Q: What does DFT (r2SCAN) give for BaI4 in Cm?
A: The calculated density is 4.50 g/cm3, the E_hull (compound itself excluded from the hull) is 21 meV atom⁻¹ and the cohesive energy E_c is 2.65 eV/atom.

Task: estimate the DFT (r2SCAN) result for PbSc2C MAX phase.
Answer: ΔE_f -0.74 eV/atom

Task: estimate the DFT (r2SCAN) result for Nb3BaO7 in I-4m2.
Answer: ΔE_f -2.92 eV/atom

Q: What does DFT-PBE give for AlPtSc in Pnma?
A: The calculated density is 8.33 g/cm3, the E_hull (compound itself excluded from the hull) is -91 meV atom⁻¹, the cohesive energy E_c is 5.51 eV/atom and the electronic density of states at the Fermi level N(E_F) is 0.50 per eV per atom.

Q: What does DFT (r2SCAN) give for Ti2CSb in P63/mmc?
A: The electrical resistivity at 300 K is 27.1 uOhm cm.

Q: What does DFT (r2SCAN) give for Cd2YCa in Fm-3m?
A: The volume is 26.6 Å^3/atom.

Q: What does Boltzmann equation in PET-MAD, on a structure that the potential relaxed and DFT didn't give for K2SiP2 in Ibam (temperature: 300)?
A: The directionally averaged lattice contribution to the thermal conductivity at 300 K (MLFF + BTE) is 2.40 W/(m K), the largest principal value of the lattice thermal conductivity tensor at 300 K (machine learning interatomic potential, phonon BTE) is 4.48 W/(m K), the κ_L along the lowest-κ direction at 300 K (MLIP, BTE) is 1.16 W/(m K), the κ_L,max/κ_L,min at 300 K (MLIP, BTE) is 3.86, the Tr(κ_L)/3 of the isotope-pure crystal at 300 K from the phonon Boltzmann equation with an ML interatomic potential is 2.42 W/(m K) and the MLIP-BTE average phonon linewidth normalized by frequency at 300 K is 2.3 %.

Task: estimate the DFT (r2SCAN) result for La5DyAl2 in P21/m (remark: 4f moments left out).
Answer: magnetization M 0.00 μB per atom